Within r²SCAN, tetragonal HfMn₄Pt₁₅ (P4/mmm, No. 123) is found to have a Bader partial charge averaged over Hf sites of 2.00 e, a Bader partial charge averaged over Mn sites of 1.12 e and a Bader partial charge averaged over Pt sites of -0.43 e.
Within r²SCAN, YAgSb2 (P4/nmm) is found to have a Bader partial charge averaged over Y sites of 1.69 e, a Bader partial charge averaged over Ag sites of -0.14 e and a Bader partial charge averaged over Sb sites of -0.77 e.
Within r²SCAN, orthorhombic La₂Cu₂Al (Immm, No. 71) is found to have a Bader partial charge averaged over La sites of 1.17 e, a Bader partial charge averaged over Cu sites of -1.14 e and a Bader partial charge averaged over Al sites of -0.06 e.
monoclinic Tl₃InO₃ (P2₁/m, No. 11) was studied in r²SCAN+rVV10, where its Bader partial charge averaged over Tl sites equals 0.62 e, its Bader partial charge averaged over In sites equals 1.89 e and its Bader partial charge averaged over O sites equals -1.25 e.
tetragonal YbPd₂As₂ (I4/mmm, No. 139) was studied in r²SCAN, where its Bader partial charge averaged over Yb sites equals 1.51 e, its Bader partial charge averaged over Pd sites equals -0.34 e and its Bader partial charge averaged over As sites equals -0.42 e.
IrAsTe (P21/c) was studied in r²SCAN, where its Bader partial charge averaged over Ir sites equals -0.31 e, its Bader partial charge averaged over As sites equals 0.12 e and its Bader partial charge averaged over Te sites equals 0.19 e.
monoclinic Au₅Ga (P2₁/m, No. 11) was studied in r²SCAN, where its Bader partial charge averaged over Au sites equals -0.15 e and its Bader partial charge averaged over Ga sites equals 0.77 e.
Within r²SCAN+rVV10, monoclinic Rb₃K₂AgI₆ (C2/m, No. 12) is found to have a Bader partial charge averaged over Rb sites of 0.81 e, a Bader partial charge averaged over K sites of 0.82 e, a Bader partial charge averaged over Ag sites of 0.46 e and a Bader partial charge averaged over I sites of -0.76 e.
Within r²SCAN, tetragonal Ti₃TcRh₂ (P4/mmm, No. 123) is found to have a Bader partial charge averaged over Ti sites of 1.41 e, a Bader partial charge averaged over Tc sites of -1.37 e and a Bader partial charge averaged over Rh sites of -1.43 e.
Within r²SCAN+rVV10, Ag3Bi2GeTe6 (C2/m) is found to have a Bader partial charge averaged over Ag sites of 0.22 e, a Bader partial charge averaged over Bi sites of 0.74 e, a Bader partial charge averaged over Ge sites of 0.44 e and a Bader partial charge averaged over Te sites of -0.43 e.
Within r²SCAN, monoclinic Sc₂SnGe (P2₁/m, No. 11) is found to have a Bader partial charge averaged over Sc sites of 1.46 e, a Bader partial charge averaged over Sn sites of -1.31 e and a Bader partial charge averaged over Ge sites of -1.61 e.
Within r²SCAN+rVV10, triclinic C₆H₈CaN₂O₈S₂ (P-1, No. 2) is found to have a Bader partial charge averaged over Ca sites of 1.68 e, a Bader partial charge averaged over C sites of 0.87 e, a Bader partial charge averaged over O sites of -1.27 e, a Bader partial charge averaged over N sites of -1.26 e, a Bader partial charge averaged over H sites of 0.63 e and a Bader partial charge averaged over S sites of 0.38 e.